a shorted capacitor of tetragonal (P4mm) PbTiO3 (001) on SrO-ended SrRuO3(001) and under Pt(001), 17 cation planes thick, ending in TiO2, cubic perovskite SrRuO3 and fcc Pt strained to fit the film, abrupt single-domain model, polarized away from the top interface, reached by spontaneous reversal from the opposite polarity, at the interface that the polarization points toward by r2SCAN+rVV10 (remark: not checked against measurements; the film reconstructed here) → area-normalised count of contacts from film titanium to electrode strontium 26.6 per nm², minimum distance between Ti in the film and Sr in the electrode 3.44 angstrom, average length of interfacial contacts between Ti atoms of the film and Sr atoms of the electrode 3.44 angstrom, area-normalised count of contacts from film lead to electrode strontium 6.6 per nm², minimum distance between Pb in the film and Sr in the electrode 4.00 angstrom, average length of interfacial contacts between Pb atoms of the film and Sr atoms of the electrode 4.00 angstrom